formula & symmetry & theory & net magnetization [Bohr magnetons per atom] \\
\hline
rhombohedral Ba3Ir2O9 & No. 166 & r2SCAN & 0.0 \\
tetragonal ZnFe4CrO8 & No. 119 & r2SCAN+U & 1.1 \\
K2NiF4-type rubidium tetrachlorocadmate & - & r2SCAN & 0.0 \\
tetragonal LiTlCoS2 & No. 119 & r2SCAN & 0.0 \\
NaOCN & R3m & r2SCAN & 0.0 \\
Cs4Ba3Mg10P10 & Amm2 & LAK & 0.0 \\
monoclinic Na2NiTcO4 & No. 13 & r2SCAN+U & 0.0 \\
trigonal AlSiCN & No. 156 & r2SCAN & 0.0 \\
ScNbO4 & Pnc2 & r2SCAN & 0.0 \\
Li2GaAlO4 & Pmn21 & r2SCAN & 0.0 \\
hexagonal KSnP & No. 186 & r2SCAN+rVV10 & 0.0 \\
rhombohedral Y2Co15Ga2 & No. 166 & r2SCAN & 1.3 \\